Simulation summary

r2SCAN+rVV10 gives monoclinic C16H16N6O8 [C2] an elastic stiffness C46 of 1.2 GPa. r2SCAN predicts that Sc2(HPO3)3 [P63/m] has an elastic stiffness C11 of 22.2 GPa, an elastic stiffness C12 of 11.0 GPa, an elastic stiffness C13 of 9.6 GPa, an elastic stiffness C33 of 105 GPa and an elastic stiffness C44 of 23.2 GPa. r2SCAN+rVV10 gives laitakarite (Bi4Se2S) an elastic stiffness C11 of 83.2 GPa, an elastic stiffness C12 of 29.2 GPa, an elastic stiffness C13 of 27.5 GPa, an elastic stiffness C33 of 36.3 GPa, an elastic stiffness C44 of 22.8 GPa and an elastic stiffness C14 of 12.7 GPa. r2SCAN gives hexagonal ZrPtIn [P-62m] an elastic stiffness C11 of 247 GPa, an elastic stiffness C12 of 117 GPa, an elastic stiffness C13 of 119 GPa, an elastic stiffness C33 of 188 GPa and an elastic stiffness C44 of 81.7 GPa. r2SCAN predicts that rhombohedral ordered Zr0.5Ti0.5Mn2 [R3m] has an elastic stiffness C11 of 199 GPa, an elastic stiffness C12 of 10.8 GPa, an elastic stiffness C13 of 13.6 GPa, an elastic stiffness C33 of 178 GPa, an elastic stiffness C44 of 72.2 GPa and an elastic stiffness C14 of 4.1 GPa. r2SCAN predicts that orthorhombic Pd2RhTe2 [Ibam] has an elastic stiffness C11 of 178 GPa, an elastic stiffness C12 of 82.7 GPa, an elastic stiffness C13 of 76.5 GPa, an elastic stiffness C22 of 180 GPa, an elastic stiffness C23 of 89.8 GPa and an elastic stiffness C33 of 174 GPa. r2SCAN gives V6W5Al [Immm] an elastic stiffness C11 of 362 GPa, an elastic stiffness C12 of 172 GPa, an elastic stiffness C13 of 184 GPa, an elastic stiffness C22 of 386 GPa, an elastic stiffness C23 of 171 GPa and an elastic stiffness C33 of 354 GPa. r2SCAN predicts that monoclinic Y2RhSn2 [C2/m] has an elastic stiffness C44 of 43.6 GPa, an elastic stiffness C55 of 48.0 GPa, an elastic stiffness C66 of 41.1 GPa, an elastic stiffness C15 of -0.9 GPa, an elastic stiffness C25 of 9.8 GPa and an elastic stiffness C35 of 4.7 GPa. r2SCAN predicts that HfTa(PO4)3 [R3c] has an elastic stiffness C11 of 222 GPa, an elastic stiffness C12 of 111 GPa, an elastic stiffness C13 of 87.8 GPa, an elastic stiffness C33 of 79.9 GPa, an elastic stiffness C44 of 60.3 GPa and an elastic stiffness C14 of -15.6 GPa. r2SCAN predicts that tetragonal RuZn3 [I4/mmm] has an elastic stiffness C11 of 209 GPa, an elastic stiffness C12 of 132 GPa, an elastic stiffness C13 of 115 GPa, an elastic stiffness C33 of 226 GPa, an elastic stiffness C44 of 90.6 GPa and an elastic stiffness C66 of 115 GPa. r2SCAN predicts that monoclinic LiSrC3O3N3 [C2/c] has an elastic stiffness C44 of 15.3 GPa, an elastic stiffness C55 of 21.6 GPa, an elastic stiffness C66 of 48.5 GPa, an elastic stiffness C15 of 20.3 GPa, an elastic stiffness C25 of 5.3 GPa and an elastic stiffness C35 of -0.3 GPa. r2SCAN+rVV10 predicts that orthorhombic Ba4AsPO [Cmcm] has an elastic stiffness C11 of 78.4 GPa, an elastic stiffness C12 of 26.1 GPa, an elastic stiffness C13 of 34.7 GPa, an elastic stiffness C22 of 75.8 GPa, an elastic stiffness C23 of 25.1 GPa and an elastic stiffness C33 of 78.6 GPa. r2SCAN predicts that triclinic Ni3RhPd [P-1] has an elastic stiffness C44 of 88.9 GPa, an elastic stiffness C55 of 95.9 GPa, an elastic stiffness C66 of 75.9 GPa, an elastic stiffness C14 of 9.4 GPa, an elastic stiffness C15 of 0.6 GPa and an elastic stiffness C16 of 34.7 GPa. r2SCAN+U gives monoclinic Cu2NiSnO4 [P2/m] an elastic stiffness C46 of 0.1 GPa. r2SCAN gives tetragonal Fe2MnSn [I4mm] an elastic stiffness C11 of 158 GPa, an elastic stiffness C12 of 91.8 GPa, an elastic stiffness C13 of 89.7 GPa, an elastic stiffness C33 of 154 GPa, an elastic stiffness C44 of 46.3 GPa and an elastic stiffness C66 of 98.8 GPa. r2SCAN+U gives monoclinic Ta2VO6 [C2/m] an elastic stiffness C11 of 202 GPa, an elastic stiffness C12 of 82.3 GPa, an elastic stiffness C13 of 88.9 GPa, an elastic stiffness C22 of 304 GPa, an elastic stiffness C23 of 53.2 GPa and an elastic stiffness C33 of 171 GPa. r2SCAN+U gives monoclinic FeF2 [C2/m] an elastic stiffness C44 of 24.7 GPa, an elastic stiffness C55 of 11.3 GPa, an elastic stiffness C66 of 33.3 GPa, an elastic stiffness C15 of -23.4 GPa, an elastic stiffness C25 of -16.4 GPa and an elastic stiffness C35 of -15.5 GPa. r2SCAN+rVV10 predicts that orthorhombic In5P3Te3 [Pmm2] has an elastic stiffness C44 of 31.1 GPa, an elastic stiffness C55 of 32.6 GPa and an elastic stiffness C66 of 12.7 GPa. r2SCAN predicts that orthorhombic Ba2SrBiO5 [Cmc2_1] has an elastic stiffness C44 of 36.2 GPa, an elastic stiffness C55 of 25.0 GPa and an elastic stiffness C66 of 38.9 GPa. r2SCAN gives rhombohedral Zr6MoIn [R-3] an elastic stiffness C15 of -3.7 GPa. r2SCAN+rVV10 gives monoclinic ordered CdSnSb0.5As1.5 [C2] an elastic stiffness C11 of 85.1 GPa, an elastic stiffness C12 of 43.6 GPa, an elastic stiffness C13 of 32.9 GPa, an elastic stiffness C22 of 73.3 GPa, an elastic stiffness C23 of 43.9 GPa and an elastic stiffness C33 of 86.2 GPa. r2SCAN+rVV10 predicts that monoclinic InTeSe [P2_1/c] has an elastic stiffness C44 of 18.8 GPa, an elastic stiffness C55 of 7.5 GPa, an elastic stiffness C66 of 20.7 GPa, an elastic stiffness C15 of 1.7 GPa, an elastic stiffness C25 of 2.0 GPa and an elastic stiffness C35 of -5.3 GPa. r2SCAN gives monoclinic MgPd2Pt4 [C2/m] an elastic stiffness C46 of 10.9 GPa. r2SCAN+U gives Mn2Te3O8 [C2/c] an elastic stiffness C11 of 76.3 GPa, an elastic stiffness C12 of 26.0 GPa, an elastic stiffness C13 of 26.8 GPa, an elastic stiffness C22 of 89.1 GPa, an elastic stiffness C23 of 19.0 GPa and an elastic stiffness C33 of 82.5 GPa. r2SCAN gives orthorhombic Ti5TaAl2 [Pbam] an elastic stiffness C44 of 110 GPa, an elastic stiffness C55 of 111 GPa and an elastic stiffness C66 of 31.4 GPa. r2SCAN predicts that Li2BeSiS4 [I-4] has an elastic stiffness C11 of 87.2 GPa, an elastic stiffness C12 of 27.9 GPa, an elastic stiffness C13 of 46.5 GPa, an elastic stiffness C33 of 71.2 GPa, an elastic stiffness C44 of 44.4 GPa and an elastic stiffness C66 of 28.7 GPa. r2SCAN predicts that orthorhombic Li2Ga [Cmcm] has an elastic stiffness C44 of 57.2 GPa, an elastic stiffness C55 of 11.3 GPa and an elastic stiffness C66 of 37.9 GPa. r2SCAN predicts that tetragonal Ba5Tm8Zn4O21 [I4/m] has an elastic stiffness C11 of 249 GPa, an elastic stiffness C12 of 82.6 GPa, an elastic stiffness C13 of 70.1 GPa, an elastic stiffness C33 of 310 GPa, an elastic stiffness C44 of 45.9 GPa and an elastic stiffness C66 of 65.2 GPa. r2SCAN predicts that V3Mn4Ge [Pmmm] has an elastic stiffness C44 of 51.1 GPa, an elastic stiffness C55 of 100 GPa and an elastic stiffness C66 of 95.2 GPa. r2SCAN predicts that YRhInGa4 [P4/mmm] has an elastic stiffness C11 of 172 GPa, an elastic stiffness C12 of 43.1 GPa, an elastic stiffness C13 of 60.3 GPa, an elastic stiffness C33 of 172 GPa, an elastic stiffness C44 of 43.6 GPa and an elastic stiffness C66 of 42.3 GPa. r2SCAN gives monoclinic SrPt2GeSb [P2_1/m] (remark: elastically unstable) an elastic stiffness C11 of 155 GPa, an elastic stiffness C12 of 69.5 GPa, an elastic stiffness C13 of 85.2 GPa, an elastic stiffness C22 of 144 GPa, an elastic stiffness C23 of 83.5 GPa and an elastic stiffness C33 of 155 GPa. r2SCAN+rVV10 predicts that monoclinic Ba2SrIn2Sb4 [C2/m] has an elastic stiffness C11 of 55.6 GPa, an elastic stiffness C12 of 22.7 GPa, an elastic stiffness C13 of 15.2 GPa, an elastic stiffness C22 of 59.9 GPa, an elastic stiffness C23 of 34.4 GPa and an elastic stiffness C33 of 54.4 GPa.